Simulation summary

rVV10 predicts that BaAlSiH (No. 156) has an arithmetic mean of the Voigt and Reuss shear moduli of 38.01 GPa, a modulus of elasticity (Hill average) of 90.89 GPa, a C11 of 123.3 GPa, a C12 of 29.34 GPa and a C13 of 23.92 GPa. PET-OMat-S (machine-learned potential) gives beta-tritin tetranitride an arithmetic mean of the Voigt and Reuss shear moduli of 29.88 GPa, a modulus of elasticity (Hill average) of 82.16 GPa, a C11 of 148.5 GPa, a C12 of 98.60 GPa, a C13 of 64.58 GPa and a C33 of 240.8 GPa. When Sn3N4 (γ, spinel, Fd-3m) is measured, the shear modulus is 64 GPa (nanoindentation).